Computed values

| crystal | symmetry | method | result |
|---|---|---|---|
| Na2Li2PtO4 | C2/m | r²SCAN | shortest Li–O bond length 1.87 Å; shortest Pt–O bond length 2.06 Å; shortest Na–O bond length 2.39 Å |
| Cs3Cr2I9 | #167 | r2SCAN+U+rVV10 | maximum spin moment within an atomic sphere 3.17 Bohr magnetons; ΔE (lowest non-altermagnetic order minus lowest altermagnetic order) -8.1 meV per magnetic atom |
| Ba3CeS7 | #44 | r2SCAN+rVV10 | m_h* (∥ a) 1.5 m₀; m*_h,b 1.8 m₀; hole effective mass along the c axis 9.6 m₀ |
| Ag2Ga4Al | R-3m | r²SCAN | Ag 4d partial density of states at the Fermi level per eV per Ag atom 0.044; Ga 4s partial density of states at the Fermi level per eV per Ga atom 0.094; Ga 4p partial density of states at the Fermi level per eV per Ga atom 0.20; Al 3p partial density of states at the Fermi level per eV per Al atom 0.18 |
| K2PI5 | #107 | r2SCAN+SOC | valence-band spin splitting Δ_v 200 meV; valence-band spin-splitting strength α_v 1.1 eV Å; spin splitting of the conduction band 8 meV; CB spin-splitting coefficient α 0.15 eV Å |
| lutetium orthovanadate | #125 | r²SCAN | splitting of the top two valence bands 0.00 eV |
| C14H32Gd2O28 | #2 | r2SCAN+SOC | spin magnetisation 0.25 T |
| PuO(CO3) | #194 | r2SCAN+U | maximum spin moment within an atomic sphere 3.47 Bohr magnetons |